Computed values

At the HSE06 ΔSCF level, an O atom (bonded to 1 Si at 1.64 Å, 1 Zr at 2.18 Å and 1 Hf at 2.35 Å; 3.9 Å from the defect's centre; 0.3 Å into the orthorhombic Hf0.5Zr0.5O2 from the interface) at an O vacancy with added 2 H (charge -2; 0.1 Å into the amorphous SiO2 from the interface) in a stack of orthorhombic Hf0.5Zr0.5O2(100) on amorphous SiO2 (remark: atoms' shifts narrowly missed their lab check; one small model of the interface; the alloy is an ordered stand-in) shows a core-level O 1s binding-energy shift (relative to the mean line inside the orthorhombic Hf0.5Zr0.5O2 without the defect) of -0.07 eV.
According to ωB97M-V//ωB97X-D3(BJ), the protolytic elimination of HF from NbH2F3 + H2 to form NbH3F2 in the gas phase (remark: this method missed its lab check on transition metals' reaction enthalpies) has a reaction enthalpy at 298 K of 111.4 kJ/mol, a Gibbs energy of reaction at 100 °C and 1 bar of 103.0 kJ/mol, a Gibbs energy of reaction at 200 °C and 1 bar of 100.9 kJ/mol, a Gibbs energy of reaction at 300 °C and 1 bar of 98.9 kJ/mol and a Gibbs energy of reaction at 400 °C and 1 bar of 97.0 kJ/mol.
According to r2SCAN meta-GGA, orthorhombic YCoGe2 in Cmcm (remark: not checked against measurements) has a Fermi surface area summed over both spins of 22.6 Å⁻², a mean Fermi velocity of 5.98 ×10⁵ m/s and a density of states at the Fermi level of 0.422 states/(eV atom).
According to LAK on r²SCAN geometries, an O atom (bonded to 3 Ga; 3.17 Å from the defect) at an O vacancy (charge 0; the missing O was bonded to 3 Ga; nearest metals Ga at 1.5 Å, Ga at 1.6 Å, Ga at 2.6 Å, In at 3.1 Å and Ga at 3.4 Å) in amorphous In-Ga oxide (In:Ga = 1:2) (remark: such values missed their lab check; a learned potential made the glass) has a quadrupole coupling C_Q of ¹⁷O of 3.48 MHz.
According to HSE06 hybrid DFT, the Ag_Zn-H_i associate in ZnO (charge +1, spin 1/2, about Cs symmetry, nucleus: Zn with 4 O at 1.94 to 2.01 Å, 3.03 Å from the atom with the most spin, mean of 2 alike) (remark: sensitive to the k-mesh; the isotropic part lacks core polarization) has an isotropic ⁶⁷Zn hyperfine coupling a of -6.94 MHz and an axial ⁶⁷Zn hyperfine coupling b (A∥ = a + 2b) of 0.87 MHz.
According to PBEsol on HSE06 geometries, the Mn_Ti defect in antiferrodistortive SrTiO3 (charge -1, spin 2, about C1 symmetry, nucleus: O with 1 Ti at 1.93 Å, 1 Mn at 1.94 Å and 4 Sr at 2.71 to 2.79 Å, 1.94 Å from the atom with the most spin) (remark: some of the distortion may be the host's own) has an isotropic ¹⁷O hyperfine coupling a of -0.29 MHz, an axial ¹⁷O hyperfine coupling b (A∥ = a + 2b) of 1.36 MHz, a quadrupole coupling eQVzz/h of ¹⁷O of -2.71 MHz and a net spin on the atom (in its Voronoi cell) of 0.035 electrons.
According to PBEsol on HSE06 geometries, the Se_O defect in monoclinic ZrO2 in P21/c (charge -1, spin 1/2, on the O site with 3 Zr at a mean 2.09 Å, about C1 symmetry, nucleus: Zr with 6 O at 2.14 to 2.27 Å and 1 Se at 2.49 Å, with the most spin) has a net spin on the atom (in its Voronoi cell) of 0.284 electrons.
According to r²SCAN-D4/SMD//B3LYP-D4, the aqueous cleavage of the B-O bond of B(OH)F-OSi(OH)3 (a cluster model of borosilicate glass) by HF2⁻ with NH4⁺ (3 further explicit waters, etchant at 1 mol/L, its parts already together, associative path) (remark: this method missed its lab check; no saddle was found, so a constrained structure stands in for it) has a Gibbs energy of the third transition state relative to the separated reactants (B-O breaks, 25 °C) of 20.3 kJ/mol.
At the HSE06 hybrid DFT level, the Na_Ga defect in cubic GaAl3P4 in P-43m (chemically ordered alloy) shows a transition level above valence band (0/-1) of 0.62 eV, a transition level below conduction band (0/-1) of 1.69 eV, a transition level above valence band (-1/-2) of 0.97 eV and a transition level below conduction band (-1/-2) of 1.34 eV.
According to HSE06 on r²SCAN geometries, an O atom (bonded to 3 Ga at 1.82 to 2.03 Å) in non-crystalline Ga2O3 (no defects, quench #8) (remark: such values missed their lab check; a learned potential made the glass) has a quadrupole coupling C_Q of ¹⁷O of 5.07 MHz.
According to r2SCAN meta-GGA, Cd-doped Si (Fd-3m, 7.7×10²⁰ cm⁻³, 1.56 at.% substitutional Cd) (periodic dopants in charge state q = 0, undoped lattice parameters from r2SCAN, w/o SOC) (remark: not checked against measurements; its carriers are neither clearly free nor bound; the valence band edge is ill-defined) has a computed mean energy of the majority-spin impurity band in the gap (above the valence band edge) of 0.11 eV, a computed bottom of the majority-spin impurity band in the gap (above the valence band edge) of -0.07 eV, a computed top of the majority-spin impurity band in the gap (above the valence band edge) of 0.32 eV, a filling of the majority-spin impurity band in the gap of 76 %, a share on Cd of the majority-spin impurity band in the gap of 14 % and a share on Cd's neighbors of the majority-spin impurity band in the gap of 24 %.
According to HSE06 at r²SCAN's lattice, O on As's site in zinc-blende AlAs in F-43m (charge -1, Cs symmetry, local vibrational mode: the 2nd highest of 8) has a harmonic wavenumber (64-site cell, one k-point) of 457 cm-1.
According to ωB97M-V//ωB97X-D3(BJ) (ωB97X-V for some structures), the gas-phase reaction Ru(CH2CHCHCH2)(C6H5C2H5) + O ⟶ Ru(cyclo[C(CHCH3)CHCHCHCHCH])(CH2CHCHCH2) + OH, an abstraction (PhEt: ethylbenzene) (remark: this method missed its lab check on activation energies; the saddle lies below the separated products) has an activation enthalpy at 298 K (from separated reactants, triplet path) of -107.7 kJ/mol.
According to DFT (PBEsol), Mn4 cluster on Ti(0001) (remark: the slab's magnetism may be an artefact; the same calculation in r2SCAN+rVV10 missed its lab check; reactions weren't searched for, so a lower one may exist) has an energy of a form that breaks surface bonds, relative to the lowest intact form of -0.50 eV.
According to HSE06 hybrid DFT, La on Hf's site next to Nb on Hf's site in monoclinic HfO2 in P21/c (charge +1, spin 1/2, about C1 symmetry, nucleus: O with 1 O at 2.09 Å and 4 Hf at 2.20 to 2.50 Å, with the most spin) has a principal ¹⁷O hyperfine value (smallest in size) of 2.20 MHz, a principal ¹⁷O hyperfine value (middle in size) of 3.24 MHz, a principal ¹⁷O hyperfine value (largest in size) of -229 MHz and a core-polarization part of the isotropic ¹⁷O hyperfine coupling of 66.4 MHz.
According to RPBE on rescaled r²SCAN geometries, He_i diffusion in cubic ScAl in Pm-3m (remark: not checked against measurements) has a migration barrier for diffusion in three dimensions (without zero-point energy) of 0.27 eV and a migration barrier for diffusion in three dimensions (with zero-point energy from r2SCAN) of 0.25 eV.
According to LAK on r²SCAN geometries, an O atom (bonded to 2 Ga and 2 Zn; 3.90 Å from the defect) at an O vacancy (charge 0; the missing O was bonded to 2 In and 1 Zn; nearest metals In at 1.9 Å, Zn at 2.3 Å, Zn at 2.6 Å, In at 2.7 Å and Zn at 3.2 Å) in amorphous multicomponent oxide with In, Ga and Zn cations in a mole ratio of 2:1:2 (remark: such values missed their lab check; a learned potential made the glass; it may ionize in a larger cell) has a quadrupole coupling C_Q of ¹⁷O of 1.87 MHz.
At the r²SCAN on r²SCAN+rVV10 geometries level, a C atom (bonded to O and Mo, and to 3 Ta of the surface; one of 4 alike) of intact adsorbed Mo(CO)6 on uncovered (110) face of tantalum (surface coverage 0.81 nm⁻²) shows a Bader charge of C (ground state) of -0.47 e, a Bader charge of C (with the core hole, counting its charge) of -0.83 e and an adsorbate's gain of Bader electrons with the core hole (which overstates the charge transfer) of 0.98.
At the r2SCAN meta-GGA level, substitutional nitrogen (N_O) with additional hydrogen near the a-HfO2/a-InGa3Zn2O8 heterointerface (at a depth of 2.3 Å in amorphous InGa3Zn2O8 from interface 1) (remark: one site in one model; includes a wider rearrangement of the stack; its depth differs with its charge; the passivant doesn't stay bonded at the defect; not checked against measurements) shows a binding energy (positive if bound) relative to a free H atom (charge +5 before and after) of 4.25 eV, a binding energy (positive if bound) relative to a free H atom (charge +4 before and after) of 3.00 eV, a binding energy (positive if bound) relative to a free H atom (Fermi level at the VBM of amorphous InGa3Zn2O8) of 4.35 eV and a binding energy (positive if bound) relative to a free H atom (Fermi level at mid-gap of amorphous InGa3Zn2O8) of 3.59 eV.
According to PBE0-D3(BJ)/SMD//B3LYP-D4, HF/HCl-induced Si–O scission in Si(OSiH3)(OH)2-OH (a cluster mimicking SiO2) in aqueous medium (associative alternative to the most favorable pathway found, 1 M etchant as a preformed complex, 3 added explicit waters) (remark: this method missed its lab check) has a Gibbs energy barrier at 25 °C (largest rise from the reactants or any minimum reached first) of 60.7 kJ/mol.
According to r2SCAN meta-GGA, a Ga atom (bonded to 4 O; 3.11 Å from the defect) at interstitial H (charge +1; as a hydroxyl; nearest metals Ga at 2.3 Å, Ga at 2.4 Å, Zn at 2.5 Å, Zn at 2.9 Å and Ga at 3.1 Å) in amorphous multicomponent oxide with In, Ga and Zn cations in a mole ratio of 1:3:2 (remark: not checked against measurements; a learned potential made the glass; includes a lasting rearrangement of the glass; without the cell's charged background, about 0.2 eV higher per unit of positive charge; with the core hole its sign may differ) has an initial-state Ga 1s binding-energy shift (relative to its element's mean in the defect-free film) of -0.04 eV and an initial-state Ga 1s binding-energy shift (relative to the same atom without the defect) of 0.11 eV.
According to r2SCAN meta-GGA, an ordered alloy with silicon at a site fraction x = 1/16 on the germanium sublattice of Ge in Fd-3m (charge-neutral Ge15Si cell with F-43m symmetry, sheared on the (111) plane in the [11-2] direction, remaining stresses relaxed to zero) has a distance between the Ge-Ge neighbours that the load stretches most (at 17.5% shear strain) of 2.512 Å, a distance between the Ge-Ge neighbours that the load stretches most (at 21% shear strain) of 2.519 Å, a distance between the Ge-Ge neighbours that the load stretches most (at 24.5% shear strain) of 2.528 Å, a distance between the Ge-Ge neighbours that the load stretches most (at 28% shear strain) of 2.539 Å, a distance between the Ge-Ge neighbours that the load stretches most (at 31.5% shear strain) of 2.553 Å and a distance between the Ge-Ge neighbours that the load stretches most (at 35% shear strain) of 2.564 Å.
According to rev-vdW-DF2, gaseous MgC11H21NO3 in the saturated vapor over solid Mg2(dmamp)2(acac)2 (molecular crystal, space group P-1, 1 formula unit per primitive cell) (remark: this method missed its lab check on differences between like compounds; melting and decomposition are ignored; this method overstates metal-organics' vapor pressures, on average over tenfold; this functional's sublimation energies depend on the pseudopotentials) has a mole fraction (at the temperature where the vapor pressure is 1 Torr) of 7.1e-07.
At the transition-state theory on RPBE level, a single Re adatom on Al(111) (remark: the same calculation in r2SCAN+rVV10 missed its lab check on barriers; the adatom is metastable, as it's lower once it enters or rearranges the surface; functionals disagree on its spin; the prefactor is assumed, and may be tenfold off; only a scale, as the barrier is under 3 kT) shows a rate per path of exchange with a surface atom (100 °C) of 4.7e+11 s⁻¹, a rate per path of exchange with a surface atom (250 °C) of 1.5e+12 s⁻¹ and a rate per path of exchange with a surface atom (400 °C) of 3e+12 s⁻¹.